DFT results

Al on Si's site next to Al on Si's site in 4H-SiC in P63mc (4H polytype, charge 0, spin 1, on the quasi-cubic site of Si and the quasi-cubic site of Si, about Cs symmetry, nucleus: C with 3 Si at 1.86 Å and 1 Al at 1.97 Å, 3.26 Å from the atom with the most spin, mean of 2 alike) was studied in DD-PBE0 on HSE06 geometries (remark: the ground state is unsure; probably depends on the cell's size), where its isotropic ¹³C hyperfine coupling constant equals 1.95 MHz, its anisotropic ¹³C HFC A_aniso (A∥ = A_iso + 2A_aniso) equals 2.90 MHz and its integrated spin magnetization in the atom's Voronoi volume equals 0.077 electrons.